Calculated properties

With LDA, we obtain for BiCo3O8 (R-3m, rhombohedral) (at 20 GPa) a magnetic moment per atom of 0.17 μB per atom.